Simulation summary

When a (11-20) slab of MoBaF$_{6}$ (approximately 11 Å thick, indexed in the ordered unit cell, with H on the outermost F sites) is calculated with DFT-PBEsol, the workfunction is 5.0 eV.

We ran hybrid DFT (HSE06) on a neutral Ru-on-Ga antisite defect ($\mathrm{Ru_{Ga}}$) in tetragonal Ga$_{2}$Ru$_{2}$YB (P4/mmm, #123) (vs. pure elements, 24 atoms/cell) (remark: doubtful: it includes the strain energy of another functional's geometry) and found that its formation energy is 2.5 eV.

We ran r2SCAN+SOC on the (110) surface of Nb3Rh (Fm-3m) (9.0 Å film) and found that its workfunction is 4.5 eV.

We ran r2SCAN+rVV10 on Sn substituting for Sb ($\mathrm{Sn_{Sb}}$) in rhombohedral SbSeCl (R-3m, #166) (1 of 8 replaced) (remark: doubtful: the moment doesn't fit the electron count, so bands are partly filled on this k-mesh) and found that its total magnetic moment per cell is 0.778 μ_B and its highest spin moment of any atom is 0.181 μ_B.

When hexagonal GaInFe$_{6}$B (P-6, #174) is calculated with DFT-PBEsol, the density of states within about 0.4 eV of the Fermi energy is 0.741 states/eV per atom, the spin polarization P close to the Fermi level is -42.23 %, the highest spin moment of any atom is 2.374 μ_B, the E$_{MAE}$ (easy axis > 0) is -0.053 meV atom⁻¹, the uniaxial magnetocrystalline anisotropy constant K$_{u}$ (positive for easy axis) is -0.713 MJ/m³ and the orbital moment m$_{orb}$ of the most strongly magnetic element is 0.065 μ_B.

When trigonal In$_{6}$PtSr$_{2}$ (P-3m1, #164) is calculated with PET-OMAD-S (machine-learned potential), the atomic volume is 25 Å³/atom.

We ran SevenNet-0 (machine-learned potential) on Fe substituting for W ($\mathrm{Fe_{W}}$) in 2H-WSe$_{2}$ (1 of 8 replaced) (remark: doubtful: it includes the strain energy of another functional's geometry) and found that its substitution energy is 1.6 eV.

When tetragonal Al$_{8}$Rh (101) (I4/mmm, #139) (10.7 Å thick) is calculated with HSEsol, the workfunction is 4.3 eV.

We ran DFT (r2SCAN) on Zn substituting for In ($\mathrm{Zn_{In}}$) in tetragonal InCo$_{2}$U$_{2}$ (P4/mbm, #127) (16.7% Zn-doped) and found that its density of states within about 0.4 eV of the Fermi energy is 1.796 states/eV per atom.

We ran r2SCAN+rVV10 on the (11-20) surface of CoCu (R-3m) (5.0 Å film) and found that its workfunction is 4.5 eV.

When Ta substituting for vanadium ($\mathrm{Ta_{V}}$) in cubic V$_{4}$NbZr (F-43m, #216) (1 of 16 replaced) is calculated with rMS-RPBEl, the density of states within about 0.4 eV of the Fermi energy is 1.523 states/eV per atom.

We ran DFT-PBEsol on tetragonal Fe$_{3}$Mn (110) (P4/mmm, #123) (7.8 Å thick) and found that its density of states within about 0.2 eV of the Fermi energy is 1.179 states/eV per atom, its spin polarization P close to the Fermi level is 18.57 % and its highest spin moment of any atom is 2.467 μ_B.

When Ag5Al (P4/mmm) is calculated with HSE12s, the density of states within about 0.4 eV of the Fermi energy is 0.245 states/eV per atom.

We ran HISS on orthorhombic CaBa$_{2}$F$_{6}$ (010) (Immm, #71) (11.9 Å thick) and found that its calculated bandgap is 5.8 eV.

When tetragonal Pt$_{2}$La$_{2}$PAsO$_{2}$ (P4mm, #99) is calculated with DFT-PBEsol, the density of states within about 0.4 eV of the Fermi energy is 0.428 states/eV per atom.

When Ta3PbS6 (P63/mcm) is calculated with SOGGA, the density of states within about 0.4 eV of the Fermi energy is 0.307 states/eV per atom.

When tetragonal IrFe$_{8}$ (110) (I4/mmm, #139) (12.1 Å thick) is calculated with DFT (r2SCAN), the calculated bandgap is 0.0 eV.

We ran rVV10 on monoclinic Zr$_{2}$HfS$_{2}$Te$_{3}$Se (Cm, #8) and found that its unit cell dimension a is 14.74 Å, its unit-cell edge length b is 3.874 Å, its lattice parameter c is 9.425 Å, its density is 5.738 g/cm3, its average nearest-neighbor distance is 2.702 Å and its conventional-cell β is 107.5 deg.

We ran r2SCAN+SOC on trigonal ZnCd$_{3}$S$_{3}$Te (P3m1, #156) and found that its calculated bandgap is 0.0 eV.

We ran hybrid DFT (HSE06) on the (110) surface of Mg3BN3 (P4/mmm) (8.7 Å film) and found that its average nearest-neighbor distance is 1.740 Å, its film thickness measured between the outermost atomic centers is 6.664 Å and its shortest nearest-neighbor distance is 1.339 Å.

We ran DFT-PBEsol on Pt substituting for Fe (site 1 of 4) in Sc3Fe8Ga (Cm) (1 in 24) (remark: doubtful: it relaxed to a cell whose proportions differ from the given one's by over 8%) and found that its substitution energy is -0.9 eV.

When tetragonal BiBaS$_{2}$F (100) (P4/nmm, #129) (8.4 Å thick) is calculated with DFT-PBEsol, the conduction band minimum below the vacuum level is 4.1 eV.

When monoclinic V$_{2}$NiCuO$_{7}$ (Cc, #9) is calculated with DFT (r2SCAN), the Debye temperature Θ$_{D}$ from the average sound velocity is 413.7 K.

We ran DFT (r2SCAN) on As substituting for Sn ($\mathrm{As_{Sn}}$) (8-fold site) in orthorhombic Sn$_{3}$Sr$_{5}$ (Fmmm, #69) (1 of 12 replaced) and found that its unit cell dimension a is 12.12 Å, its unit-cell edge length b is 12.13 Å, its lattice parameter c is 16.32 Å, its average distance from the dopant site to its 8 nearest neighbors is 3.530 Å and its ΔV/V (per-atom volumes) is -1.365 %.

We ran DFT-PBEsol on the (100) surface of W5Mo7 (C2/m) (6.7 Å film) and found that its surface energy σ is 3.4 J m⁻².

We ran WC on tetragonal KCsTeCl$_{4}$I$_{2}$ (I-4m2, #119) and found that its mixing energy relative to Cs$_{2}$TeCl$_{4}$I$_{2}$ and K$_{2}$TeCl$_{4}$I$_{2}$ in the I4/mmm structure is 2.432 meV atom⁻¹.

When tetragonal AgLi$_{2}$NaI$_{4}$ (100) (I-42m, #121) (16.5 Å thick) is calculated with DFT (LDA) (remark: doubtful: it includes the strain energy of another functional's geometry), the surface energy σ is 0.4 J m⁻².

We ran DFT (r2SCAN) on tetragonal AlPd$_{7}$Ge$_{2}$ (100) (I4/mmm, #139) (4.0 Å thick) and found that its average nearest-neighbor distance is 2.494 Å, its film thickness measured between the outermost atomic centers is 3.179 Å and its shortest nearest-neighbor distance is 2.435 Å.

We ran HLE17 on Zn substituting for Mn ($\mathrm{Zn_{Mn}}$) (next to 6 Fe and 6 Mn) in trigonal CoFe$_{5}$Mn$_{2}$ (P3m1, #156) (25% Zn-doped) and found that its density of states within about 0.4 eV of the Fermi energy is 0.867 states/eV per atom, its spin polarization P close to the Fermi level is -71.99 %, its total magnetic moment per cell is 42.32 μ_B and its highest spin moment of any atom is 3.794 μ_B.

When TiFePt2 (P4/mmm) is calculated with PBEsol+DMFT, the long-time d-shell moment in the paramagnet (maximum over sites) is 1.807 μ_B and the largest instantaneous d-electron local moment is 2.363 μ_B.

We ran hybrid DFT (HSE06) on rhombohedral NiCoFe$_{2}$ (11-20) (R3m, #160) (4.9 Å thick) and found that its magnetic moment per atom is 2.3 μB per atom.

We ran DFT (r2SCAN) on Mn2PtCu (F222) (remark: not the ground state) and found that its density of states within about 0.4 eV of the Fermi energy is 0.422 states/eV per atom, its spin polarization P close to the Fermi level is -31.02 %, its shear modulus (VRH average) is 56.66 GPa, its VRH-averaged elastic modulus E is 149.9 GPa, its highest spin moment of any atom is 4.067 μ_B and its Poisson's ratio (Hill) is 0.323.